Calculated properties

- zinc-blende GaP (F-43m, no. 216), Cd_{Ga}–Zn_{Ga} center, charge -1, spin 1/2, about Cs symmetry, nucleus: P with 3 Ga at 2.34 to 2.36 Å and 1 Zn at 2.39 Å, 3.69 Å from the atom with the most spin: hybrid DFT (HSE06) Voronoi atomic spin population ρ 0.118 electrons, s-projected spin magnetization within the atom's PAW sphere 0.006 electrons, net p-electron spin within the atom's projector augmented-wave sphere 0.072 electrons
- wurtzite AlN, B_{Al}–Sc_{Al} center, charge +1, spin 1/2, about Cs symmetry, nucleus: N with 3 Al at 1.89 to 1.93 Å, with the most spin: DD-PBE0 on HSE06 geometries isotropic hyperfine parameter A_iso of ¹⁴N 24.7 MHz, axial part b of the ¹⁴N hyperfine interaction (A∥ = a_iso + 2b) 36.8 MHz, ¹⁴N nuclear quadrupole coupling constant 5.69 MHz, Voronoi atomic spin population ρ 0.813 electrons
- Ge(001)-(2×1):H, reaction Si2H6(g) + H* → Si2H5* + H2(g) (exchange with a surface group; the molecule's Si atom gives one of its own H atoms to the leaving group, and takes the surface's) at a surface Ge atom, in-plane supercell area 2.56 nm²: r2SCAN+rVV10 (remark: not checked against measurements) E_a (relative to the adsorbed state) 2.19 eV, transition state energy with respect to the isolated reactants 1.82 eV, reverse reaction barrier relative to the adsorbed product state 2.33 eV, overall energy barrier including desorption (largest rise from any state to a later one) 2.19 eV
- W on Ga's site with added H near the interface of amorphous HfO2 on amorphous InGaZnO4, 1.4 Å into the amorphous InGaZnO4 from interface 1: HISS (remark: one site in one model; not checked against measurements) dissociation energy for release of a free H atom, defect charge q = +1 in both initial and final states 3.54 eV, dissociation energy for release of a free H atom, defect charge q = 0 in both initial and final states 3.50 eV
- transition state for diffusion of O into the Si-terminated hexagonal MoSi2(10-11) surface, O areal density 1.4 × 10¹⁴ cm⁻², lowest-energy subsurface site no deeper than 2.15 Å ↔ lowest-energy site at 2.15–4.3 Å depth: rev-vdW-DF2 largest shift in a host atom's position 0.46 angstrom, elastic strain energy stored in the host lattice 1.42 eV
- monoclinic HfO2, S_{O}–Ta_{Hf} center, charge -1, spin 1, on the O site with 3 Hf at a mean 2.08 Å, about C1 symmetry, nucleus: O with 3 Hf at 2.12 to 2.24 Å and 1 Ta at 2.24 Å, 2.24 Å from the atom with the most spin: r2SCAN on HSE06 geometries ¹⁷O nuclear quadrupole coupling e²Qq/h -1.57 MHz, Voronoi atomic spin population ρ 0.068 electrons
- rutile SnO2 (P42/mnm, no. 136), In_{Sn}–Nb_{Sn} center, charge +1, spin 1/2, about Cs symmetry, nucleus: In with 6 O at 2.09 to 2.28 Å, part of the defect, 2.28 Å from the atom with the most spin: r2SCAN on HSE06 geometries e²Qq/h of ¹¹⁵In 195 MHz, Voronoi atomic spin population ρ -0.005 electrons
- amorphous In2O3, reaction In-O + HCl → In-Cl + H-O of one molecule with one In-O bond, at one 2.27 Å bond picked as typical, with the attacked In bonded to 5 O, and the leaving O to 4 In at angles of 89°, 92° and 115° to the bond: r2SCAN on r2SCAN+rVV10 geometries (remark: the same calculation in r2SCAN+rVV10 missed its lab check on reaction energies; a learned potential made the glass; other bonds change too; the search is unsure in glasses with a metal; the molecule falls apart with no barrier) energy of reaction from the separated gas molecule and glass, negative when energetically favored 1.39 eV
- RuAl (Pm-3m, no. 221), randomly distributed substitutional Sb on Al sites, defect-to-lattice-site ratio 6.1:100, corresponding to 12% of the aluminum positions: r2SCAN on PBEsol geometries density of states at the Fermi level 0.69 states/(eV atom)
- gaseous YH(tBu)2, name: bis(tert-butyl)hydridoyttrium: ωB97X-D3(BJ) Hirshfeld partial charge on yttrium 0.61 e, Hirshfeld charge of the lone H atom attached to the central Y atom -0.28 e, Hirshfeld charge on each tert-butyl ligand -0.17 e
- NiSi2, open step along [11-2] on the (111) surface, fluorite structure, unreconstructed, terrace ending in a whole Si-Ni-Si layer, one layer high, from the vicinal (375) surface with terraces 9.5 Å wide, third lowest-energy edge termination in PBEsol at midway chemical potentials, whose least coordinated atom is Ni with 4 neighbours, with 1 fewer Si atom per period than the crystal and its terraces would have: RPBE on rescaled PBEsol geometries (remark: rough, as it depends on the slab's thickness; such dipoles came out smaller than the few measured ones) dipole moment per step-edge period μ_step (positive for a work function decrease) 0.061 D
- dissociation of adsorbed SiH2I2 into SiH2I* and I* on Si-terminated CoSi2(111) bearing 1.3 ⁱPr-amd per nm², 1.49 nm² cell, iPr-amd: N,N'-diisopropylacetamidinate: r2SCAN+rVV10//rev-vdW-DF2 (remark: the same calculation in rev-vdW-DF2 missed its lab check on clean surfaces' barriers) E_a from the adsorbed reactant 0.22 eV, reverse reaction barrier with respect to separately adsorbed products 2.00 eV, E_a,app (from the gas-phase reactant) -0.31 eV